DFT results

According to DFT (r2SCAN), Sr<sub>6</sub>Zn<sub>2</sub>Al in Immm has a nearest-neighbour spacing d(Zn–Zn) of 2.54 angstrom, a minimum Sr–Zn interatomic distance of 3.28 angstrom and a minimum Sr–Al interatomic distance of 3.53 angstrom. At the DFT (r2SCAN) level, Rh2AuZn9 in P4/mmm shows a minimum Rh–Zn interatomic distance of 2.63 angstrom, a nearest-neighbour spacing d(Zn–Zn) of 2.64 angstrom and a minimum Au–Zn interatomic distance of 2.69 angstrom. According to r2SCAN+rVV10, orthorhombic copper metagermanate in Pmma has a minimum Ge–O interatomic distance of 1.75 angstrom and a minimum Cu–O interatomic distance of 1.93 angstrom. According to r2SCAN+rVV10, Sr2CdBiSb in Cmc21 has a minimum Cd–Bi interatomic distance of 2.93 angstrom, a minimum Cd–Sb interatomic distance of 2.96 angstrom and a minimum Sr–Bi interatomic distance of 3.30 angstrom. At the r2SCAN+rVV10 level, HfTa<sub>2</sub>Se<sub>6</sub> in C2/m shows a minimum Ta–Se interatomic distance of 2.57 angstrom and a minimum Hf–Se interatomic distance of 2.64 angstrom. According to DFT (r2SCAN), LaPdAuSi2 in I-4m2 has a nearest-neighbour spacing d(Si–Si) of 2.38 angstrom, a minimum Au–Si interatomic distance of 2.54 angstrom, a minimum Pd–Si interatomic distance of 2.54 angstrom and a minimum La–Si interatomic distance of 3.28 angstrom. At the r2SCAN+rVV10 level, YbUPo<sub>4</sub> in Imm2 shows a nearest-neighbour spacing d(Po–Po) of 3.12 angstrom, a minimum Yb–Po interatomic distance of 3.13 angstrom and a minimum U–Po interatomic distance of 3.16 angstrom. At the DFT (r2SCAN) level, Zr<sub>3</sub>Ga in Pm-3m shows a minimum Zr–Ga interatomic distance of 3.07 angstrom and a nearest-neighbour spacing d(Zr–Zr) of 3.07 angstrom.